Relaxed structures from a DFT study of these cases:
- tetraisopropoxohafnium adsorbed on a full inhibitor layer of acetic acid (bound by AcOH → C2H3O2* + ½ H2; 6.7 per nm²) on bare Cu(111)
- the reaction [C2H3O2]* + Hf(OiPr)4 → OiPr* + [C2H3O2]Hf(OiPr)3* (Hf(OiPr)4 = tetraisopropoxohafnium) at a full inhibitor layer of acetic acid (bound by AcOH → C2H3O2* + ½ H2; 6.7 per nm²) on bare Cu(111)
- the reaction Hf(OiPr)4 → Hf(OiPr)3* + OiPr* (Hf(OiPr)4 = tetraisopropoxohafnium) at a full inhibitor layer of acetic acid (bound by AcOH → C2H3O2* + ½ H2; 6.7 per nm²) on bare Cu(111)
- the reaction Hf(OiPr)4 → C12H27HfO4* + H* (by C-H scission; Hf(OiPr)4 = tetraisopropoxohafnium) at a full inhibitor layer of acetic acid (bound by AcOH → C2H3O2* + ½ H2; 6.7 per nm²) on bare Cu(111)
- tetraisopropoxohafnium adsorbed on a full inhibitor layer of acetic acid (bound by AcOH → C2H3O2* + ½ H2; 6.7 per nm²), less one molecule per cell, on bare Cu(111)
- the reaction [C2H3O2]* + Hf(OiPr)4 → OiPr* + [C2H3O2]Hf(OiPr)3* (Hf(OiPr)4 = tetraisopropoxohafnium) at a full inhibitor layer of acetic acid (bound by AcOH → C2H3O2* + ½ H2; 6.7 per nm²), less one molecule per cell, on bare Cu(111)
- the reaction Hf(OiPr)4 → C12H27HfO4* + H* (by C-H scission; Hf(OiPr)4 = tetraisopropoxohafnium) at a full inhibitor layer of acetic acid (bound by AcOH → C2H3O2* + ½ H2; 6.7 per nm²), less one molecule per cell, on bare Cu(111)
- the reaction Hf(OiPr)4 → Hf(OiPr)3* + OiPr* (Hf(OiPr)4 = tetraisopropoxohafnium) at a full inhibitor layer of acetic acid (bound by AcOH → C2H3O2* + ½ H2; 6.7 per nm²), less one molecule per cell, on bare Cu(111)

They can include metastable forms and reference structures, such as a clean host or a free molecule. Learned potentials proposed many of the starting structures, and made any amorphous part.

A slab (C18Cu108H27O18), relaxed in r2SCAN+rVV10 with the first 54 atoms held:
171
Lattice="13.0813 0 0 -6.5407 11.3288 0 0 0 25" pbc="T T F"
Cu 2.907 0 6
Cu 7.267 0 6
Cu 11.628 0 6
Cu 0.727 1.259 6
Cu 5.087 1.259 6
Cu 9.448 1.259 6
Cu -1.454 2.518 6
Cu 2.907 2.518 6
Cu 7.267 2.518 6
Cu 0.727 3.776 6
Cu 5.087 3.776 6
Cu 9.448 3.776 6
Cu -1.454 5.035 6
Cu 2.907 5.035 6
Cu 7.267 5.035 6
Cu -3.634 6.294 6
Cu 0.727 6.294 6
Cu 5.087 6.294 6
Cu -1.454 7.553 6
Cu 2.907 7.553 6
Cu 7.267 7.553 6
Cu -3.634 8.811 6
Cu 0.727 8.811 6
Cu 5.087 8.811 6
Cu -5.814 10.07 6
Cu -1.453 10.07 6
Cu 2.907 10.07 6
Cu 1.454 0 8.056
Cu 5.814 0 8.056
Cu 10.174 0 8.056
Cu -0.727 1.259 8.056
Cu 3.634 1.259 8.056
Cu 7.994 1.259 8.056
Cu 1.454 2.518 8.056
Cu 5.814 2.518 8.056
Cu 10.174 2.518 8.056
Cu -0.727 3.776 8.056
Cu 3.634 3.776 8.056
Cu 7.994 3.776 8.056
Cu -2.907 5.035 8.056
Cu 1.454 5.035 8.056
Cu 5.814 5.035 8.056
Cu -0.727 6.294 8.056
Cu 3.634 6.294 8.056
Cu 7.994 6.294 8.056
Cu -2.907 7.553 8.056
Cu 1.454 7.553 8.056
Cu 5.814 7.553 8.056
Cu -5.087 8.811 8.056
Cu -0.727 8.811 8.056
Cu 3.634 8.811 8.056
Cu -2.907 10.07 8.056
Cu 1.454 10.07 8.056
Cu 5.814 10.07 8.056
Cu 2.198 1.234 10.106
Cu 10.901 1.234 10.05
Cu 6.522 1.265 10.098
Cu 0.014 2.506 10.071
Cu 8.705 2.528 10.088
Cu 6.505 3.774 10.124
Cu 10.872 3.763 10.101
Cu -0.015 5 10.073
Cu 8.698 5.025 10.13
Cu -2.204 6.278 10.064
Cu 2.202 6.268 10.094
Cu 6.524 6.28 10.148
Cu 0.004 7.539 10.06
Cu 4.359 7.537 10.145
Cu 8.708 7.535 10.129
Cu -2.213 8.819 10.112
Cu 2.188 8.806 10.097
Cu 6.532 8.792 10.146
Cu -0.014 10.038 10.09
Cu 4.343 10.038 10.116
Cu -2.185 11.31 10.143
Cu 2.173 11.308 10.069
Cu 6.548 11.29 10.078
Cu 4.35 2.493 10.179
Cu 2.184 3.748 10.151
Cu 4.333 5.01 10.154
Cu -4.381 10.05 10.163
Cu 0.69 6.259 12.021
Cu -1.43 7.52 12.029
Cu 0.751 11.317 12.04
Cu 11.61 0.029 12.07
Cu 0.695 1.246 12.055
Cu 9.475 1.255 12.051
Cu 7.28 2.445 12.118
Cu 11.615 2.455 12.061
Cu 0.648 3.723 12.129
Cu -1.432 5.017 12.089
Cu -3.612 6.301 12.14
Cu 2.871 7.552 12.133
Cu 0.727 8.761 12.102
Cu 5.134 1.212 12.206
Cu 2.873 2.468 12.208
Cu 9.52 3.721 12.199
Cu 5.052 3.753 12.194
Cu 2.816 5.028 12.221
Cu 7.245 5.062 12.176
Cu 5.039 6.291 12.17
Cu 7.263 7.543 12.172
Cu -3.614 8.783 12.181
Cu 5.035 8.827 12.174
Cu -1.4 10.005 12.165
Cu 2.881 10.144 12.177
Cu 7.221 10.097 12.201
Cu -3.627 11.295 12.166
O 7.948 3.725 13.522
O -2.603 5.336 13.677
O 1.716 8.117 13.833
O 0.376 3.986 14.049
O 2.89 0.019 14.111
O 5.652 0.952 14.113
O 2.613 2.24 14.145
O 5.08 3.925 14.129
O 2.285 5.157 14.135
O 4.953 6.164 14.086
O 7.478 7.457 14.103
O -3.613 8.486 14.112
O 4.976 9.066 14.117
O -0.937 10.034 14.087
O 6.729 10.464 14.098
O 2.411 10.211 14.185
H -0.37 6.646 14.595
C 2.104 9.072 14.601
C 2.692 1.112 14.705
C 1.302 4.579 14.676
C 4.995 5.055 14.688
C 8.497 7.917 14.689
C 5.787 9.845 14.68
C -0.849 11.149 14.677
C 8.056 3.663 14.873
C -2.093 5.416 14.921
H -1.834 7.556 14.921
H 7.983 1.54 15.004
H 9.615 2.224 14.955
C -1.284 6.656 15.199
C 8.609 2.359 15.362
O 7.727 4.589 15.566
O -2.278 4.545 15.738
C 2.185 8.735 16.057
C 5.599 10.109 16.148
C 2.516 1.074 16.198
C 1.209 4.606 16.175
C 4.906 5.107 16.185
C 8.567 7.739 16.178
H 2.919 7.932 16.162
H 4.88 10.928 16.249
C -0.637 11.125 16.166
H -1.012 6.688 16.253
H 1.493 1.375 16.432
H 8.662 2.364 16.447
H 3.895 5.425 16.447
H 8.72 6.675 16.38
H 1.22 8.352 16.394
H 0.434 11.008 16.352
H 0.216 4.304 16.503
H 1.452 5.602 16.545
H 2.699 0.074 16.583
H 5.582 0.732 16.616
H 1.956 3.914 16.568
H 5.119 4.136 16.624
H 5.611 5.848 16.557
H 7.613 8.014 16.627
H -3.7 8.324 16.601
H 5.188 9.232 16.644
H -1.154 10.274 16.606
H 6.535 10.417 16.608
H 3.188 1.794 16.665
H 2.486 9.595 16.651
